DFT results

Task: estimate the HSE06 on r2SCAN+rVV10 geometries result for (Al, Ta)-codoped t-ZrO2 (P42/nmc) with dopants on 6.25% and 6.25% of cation sites, respectively (zero stress, one Zr28Al2Ta2O64 special quasirandom structure (SQS)) (remark: not checked against measurements).
Answer: top of the occupied states relative to that of the polar Pca2_1 phase, anion-aligned -0.10 eV and CBM relative to the polar Pca21 phase's CBM, anion-aligned 0.01 eV

Q: What does RPBE ΔSCF on r2SCAN+rVV10 geometries give for a surface Ti atom (bonded to 5 N, and to C of the adsorbate; level with the adsorbate-free surface's top heavy atom) beside intact adsorbed MeCHO on clean TiN(100) surface (at a coverage of 0.86/nm²) (remark: its lab check passed, but had no case like this; its calibration, in a metal, may not carry over)?
A: The Ti 2p3/2 core-level binding energy relative to EF (calibrated against one experimental peak) is 454.92 eV.

Task: estimate the r2SCAN on PBEsol geometries result for a random distribution of Ru on the Rh sublattice of rhodium aluminide [Pm-3m] (Rh-site fraction 6%, overall site fraction 2.8/100).
Answer: density of states at the Fermi level 0.19 states/(eV atom)

Task: estimate the rev-vdW-DF2 result for HN(CH3)2 adspecies on the Si termination of CoSi2(111) (remark: this method missed its lab check).
Answer: binding energy to the surface (negative if bound) -1.24 eV and energy of formation from CH4(g), NH3(g) and H2(g) 0.65 eV

Q: What does PBEsol on r2SCAN+rVV10 geometries give for a vacancy of Li at the 180° domain wall on (11-20) in R3c LiNbO3 (on the Y wall with the defect in charge state -1 at (0.25, 0.25, 0.25) of the paraelectric parent's rhombohedral cell, one defect every 82 Å² of wall) (remark: not checked against measurements)?
A: The activation energy for motion of an equal area of pristine domain wall is 0.172 eV.

Task: estimate the RPBE//r2SCAN+rVV10 result for the etch step *ReO3 + *Cl → ReO3Cl(g) (the Re is an adatom, and takes Cl from the terrace) on Re(0001) with 3.8×10¹⁴ Cl/cm² on its terrace (surface area of 1.05 nm² per cell) (remark: not checked against measurements).
Answer: reaction energy with the product kept adsorbed in its lowest-energy geometry found 0.66 eV

Task: estimate the RPBE + defect scattering theory result for molybdenum disilicide [I4/mmm] (remark: not checked against measurements; this defect holds the excess only below a site fraction of about 4e-07 at 400 °C; only the initial slope, as a whole at.% may add far less; may not be converged with the cell's size).
Answer: residual resistivity per at.% excess Mo in the dilute limit, with Si vacancies as the compensating defect 579 uOhm cm

Task: estimate the PBEsol ΔSCF on r2SCAN+rVV10 geometries result for a B atom (in B2H5; bonded to 3 H and B, and to 3 Ru of the surface) of reacted B2H6 (split into B2H5 (on Ru) and H (on Ru)) on pristine ruthenium (0001) substrate (at a coverage of 0.99/nm²) (remark: not checked against measurements; other products may be lower).
Answer: B 1s core-electron binding energy shift (ΔCEBE) from B attached to 4 H and another B in an isolated B2H6 molecule, with the adsorbate-free slab's work function added -2.45 eV

Q: What does transition-state theory with Eckart tunneling on CCSD(T)//ωB97X-D3(BJ) give for the gas-phase reaction GeCl4 + N2H4 → GeCl3NHNH2 + HCl (remark: the same calculation in ωB97M-V missed its lab check on rates; its basis overbinds saddles with such heavy atoms, so the barrier is probably too low)?
A: The log10 of the high-pressure-limit rate constant (cm³ molecule⁻¹ s⁻¹) at 100 °C is -21.4, the log10 of the high-pressure-limit rate constant (cm³ molecule⁻¹ s⁻¹) at 200 °C is -19.9, the log10 of the high-pressure-limit rate constant (cm³ molecule⁻¹ s⁻¹) at 300 °C is -18.9 and the log10 of the high-pressure-limit rate constant (cm³ molecule⁻¹ s⁻¹) at 400 °C is -18.1.

Q: What does HISS give for O vacancy in the vicinity of the a-Al2O3/a-HfO2 interface (1.9 Å into the amorphous Al2O3 from interface 1, total charge 0, reaction: the O vacancy + H2 → 2 H on its cations) (remark: one path at one site in one model; not checked against measurements)?
A: The energy of the reaction-path starting point relative to the neutral site and H2 at infinite separation is -0.14 eV, the relative energy of the transition state (zero: separated neutral site and H2 gas molecule) is 0.87 eV and the EFS relative to neutral site + H2(g) is -1.39 eV.

Task: estimate the ωB97X-D3(BJ) result for gaseous Ge2H6⁺ (doublet, cation of: digermane).
Answer: Hirshfeld charge of the central Ge atom 0.46 e, charge from Hirshfeld population analysis on each terminal H bound to the central Ge 0.01 e, Hirshfeld charge on the germyl ligand 0.50 e, Hirshfeld spin population on the central Ge atom 0.42, unpaired spin population on each terminal H of the central Ge from Hirshfeld analysis 0.03 and Hirshfeld spin population on the germyl ligand 0.50

Q: What does r2SCAN on r2SCAN+rVV10 geometries give for hexagonal 2H-MoS2 (P63/mmc) with Mo sites 4.17% occupied by V (7.7×10²⁰ dopants/cm³) (bulk layered structure, periodically repeated neutral impurities, r2SCAN+rVV10 lattice of the pure host, spin-orbit coupling not included) (remark: not checked against measurements)?
A: The ratio of free-hole concentration to dopant concentration is 1.

Task: estimate the DFT (r2SCAN) result for an In atom (neighbours O at 2.04, 2.09, 2.11, 2.28 and 2.45 Å; nearest metal Ga at 2.90 Å; 3.59 Å from the defect) at an O vacancy (charge +1; the missing O was bonded to 1 In, 1 Ga and 1 Zn; nearest metals Ga at 2.1 Å, In at 2.1 Å, Zn at 2.5 Å, Zn at 3.2 Å and Ga at 3.4 Å) in amorphous In-Ga-Zn oxide (In:Ga:Zn = 1:3:6) (remark: a learned potential made the glass; this form is never the stable one in HSE06).
Answer: site-projected s spin magnetisation (PAW sphere) 0.002 electrons, on-site p spin magnetisation within the PAW radius 0.000 electrons and d-projected spin population within the atomic PAW sphere 0.000 electrons

Q: What does DFT (r2SCAN) give for (100) cleavage of titanium dioxide [P42/mnm] (rutile phase) (remark: this method missed its lab check; leaves out plastic flow and lattice trapping)?
A: The ideally brittle (Griffith) mode I toughness, minimised over crack front orientation is 0.72 MPa m^0.5 and the maximum Griffith mode-I fracture toughness over crack-front directions is 0.74 MPa m^0.5.

Q: What does DFT (r2SCAN) give for an H atom (neighbours Zn at 1.70 Å (which has 3 O), In at 1.97 Å (5 O), In at 2.37 Å (4 O); nearest O at 2.35 and 2.64 Å) at an O vacancy holding one H (charge -1; as H on metal; the missing O was bonded to 2 In and 2 Zn; nearest metals Zn at 1.9 Å, Zn at 2.0 Å, In at 2.2 Å, In at 2.4 Å and Zn at 3.3 Å) in amorphous InZnO_x (In/Zn = 1/2) (remark: such values missed their lab check, which had only other elements; a learned potential made the glass; it may ionize in a larger cell; metals trap two of the electrons, and in HSE06 such forms are almost never as stable as charge +1)?
A: The ²H quadrupolar coupling constant (C_Q) is -0.039 MHz and the quadrupolar asymmetry parameter ηQ is 0.58.

Task: estimate the ωB97M-V/C-PCM//B3LYP-D4 result for HBr-mediated In–P bond scission in the InP model cluster InCl2(H2O)-PH2 in water (explicit solvation by 3 extra waters, 1 molar etchant in preassociated form, bond from metal to entering group formed first) (remark: this method missed its lab check; includes the metal's uptake of water; the metal may hold too few waters).
Answer: ΔG(separated reactants → product complex) at 25 °C -49.5 kJ/mol